Computed values

crystal	space group	case	method	surface energy [J/m2]
hexagonal Y3IrCu2Al3 intermetallic	P-62m, No. 189	(10-10) slab, Y termination above Cu	r2SCAN	1.41